Calculated properties

- amorphous InGaZnO4 with a surface OH density of 6.9 nm⁻², band of the symmetric Si-Cl stretch of Cl bonded to Si (mixed with the Si-Si stretch of Si bonded to three Cl and Si; the highest in wavenumber of 3 such; one mode per cell) at the reacting site after the step O-H* + Si2Cl6 → O-Si(SiCl3)Cl2* + HCl (SiCl3 = trichlorosilyl), simulation cell of 1.2 nm²: rev-vdW-DF2 (remark: one small patch, and a learned potential made the glass; the product may have lower forms) mean length of the stretching bonds 2.067 Å